First-principles data

Within DFT-r2SCAN, TiZr2HfS8 in P-4m2, #115 is found to have a mean atomic volume of 20.1 Å³/atom.